{"formula": "MgGaGe", "sg": "P4/nmm", "xc": "r²SCAN", "magnetic moment [μB/atom]": 0.00}
{"formula": "Mg₂CaF₆", "sg": "P3̄1m", "xc": "r²SCAN", "magnetic moment [μB/atom]": 0.00}
{"formula": "MnHfCaH₆", "sg": "F4̄3m", "xc": "r²SCAN", "magnetic moment [μB/atom]": 0.09}
{"formula": "In", "sg": "C2/m", "xc": "r2SCAN+rVV10", "magnetic moment [μB/atom]": 0.00}
{"formula": "GaMg₂", "sg": "I4₁/amd", "xc": "r²SCAN", "magnetic moment [μB/atom]": 0.00}
{"formula": "Pb₂K₂S₃", "sg": "I2₁3", "xc": "r²SCAN", "magnetic moment [μB/atom]": 0.00}
{"formula": "FeLi₂O₃", "sg": "C2/m", "xc": "r²SCAN", "magnetic moment [μB/atom]": 0.00}
{"formula": "PbAgCs₂Cl₅", "sg": "Ima2", "xc": "r²SCAN", "magnetic moment [μB/atom]": 0.00}
{"formula": "PbAs2Te4", "sg": "R-3m", "xc": "r2SCAN+rVV10", "magnetic moment [μB/atom]": 0.00}
{"formula": "Pd2CuGa", "sg": "I4/mmm", "xc": "GGA-PBEsol", "magnetic moment [μB/atom]": 0.00}
{"formula": "AlRbSiTe₄", "sg": "I222", "xc": "r2SCAN+rVV10", "magnetic moment [μB/atom]": 0.00}
{"formula": "BeLa₂N₂", "sg": "I4/mmm", "xc": "r2SCAN+rVV10", "magnetic moment [μB/atom]": 0.00}
{"formula": "InO₂H", "sg": "Pmn2₁", "xc": "r2SCAN+rVV10", "magnetic moment [μB/atom]": 0.00}
{"formula": "Sr2MgCd2", "sg": "Immm", "xc": "GGA-PBEsol", "magnetic moment [μB/atom]": 0.00}
{"formula": "BiSrCsO₃", "sg": "P6₃mc", "xc": "r²SCAN", "magnetic moment [μB/atom]": 0.00}
{"formula": "Zn₃Li₂SiAs₄", "sg": "I4̄2m", "xc": "r²SCAN", "magnetic moment [μB/atom]": 0.00}
{"formula": "TcScC₂", "sg": "R3̄m", "xc": "r²SCAN", "magnetic moment [μB/atom]": 0.00}
{"formula": "Ga2Sb(PO4)3", "sg": "C2", "xc": "r²SCAN", "magnetic moment [μB/atom]": 0.00}
{"formula": "KC₂N₃", "sg": "Cmcm", "xc": "HSE06+D3", "magnetic moment [μB/atom]": 0.00}
{"formula": "VSbO4", "sg": "Cc", "xc": "r2SCAN+rVV10", "magnetic moment [μB/atom]": 0.00}
{"formula": "BeHfF6", "sg": "C2/c", "xc": "r²SCAN", "magnetic moment [μB/atom]": 0.00}
{"formula": "BiIn", "sg": "P4/nmm", "xc": "vdW-DF3-opt2", "magnetic moment [μB/atom]": 0.00}
{"formula": "Al₂PbS₄", "sg": "I422", "xc": "r2SCAN+rVV10", "magnetic moment [μB/atom]": 0.00}
{"formula": "LaMgO₄B", "sg": "P2₁/c", "xc": "r²SCAN", "magnetic moment [μB/atom]": 0.00}
{"formula": "LiMoSi", "sg": "P4/nmm", "xc": "GGA-PBEsol", "magnetic moment [μB/atom]": 0.00}
{"formula": "MoIn₆O₁₂", "sg": "R3̄", "xc": "r²SCAN", "magnetic moment [μB/atom]": 0.00}
{"formula": "PdTeBr₂", "sg": "P1̄", "xc": "r2SCAN+rVV10", "magnetic moment [μB/atom]": 0.00}
{"formula": "In₅Li₂", "sg": "P4/mmm", "xc": "r²SCAN", "magnetic moment [μB/atom]": 0.00}
{"formula": "BiLaTe", "sg": "P4/nmm", "xc": "r²SCAN", "magnetic moment [μB/atom]": 0.00}
{"formula": "Ir₂RuLaSi₂", "sg": "Cmmm", "xc": "r²SCAN", "magnetic moment [μB/atom]": 0.00}
{"formula": "AgLi₃Te₄", "sg": "Pnma", "xc": "r2SCAN+rVV10", "magnetic moment [μB/atom]": 0.00}
{"formula": "KPd3Bi4", "sg": "P-3m1", "xc": "GGA-PBEsol", "magnetic moment [μB/atom]": 0.00}